Task: estimate the a dielectric-dependent hybrid + SOC result for the interface of β-Al0.5In0.25Ga1.25O3 with β-(AlxGa1−x)2O3 (x = 0.125), coherently strained to (−201)-oriented β-Al0.5In0.25Ga1.25O3 (remark: this method failed a lab check: barrier for holes).
Answer: valence band offset (β-Al0.5In0.25Ga1.25O3 relative to β-Al0.25Ga1.75O3) 0.136 eV

Task: estimate the DFT-r2SCAN result for the Sc5Si3–ZnS(001) interface.
Answer: interfacial energy γ -1.15 J/m²

Q: What does r2SCAN+rVV10 give for the V3B2(100)/Ti(10-10) interface?
A: The separation work is 5.33 J/m², the minimum interfacial distance is 2.23 angstrom and the ΔΦ (V3B2 relative to Ti) is 0.22 eV.

Task: estimate the DFT-r2SCAN result for Er on CdTe(001).
Answer: interfacial energy γ -1.45 J/m²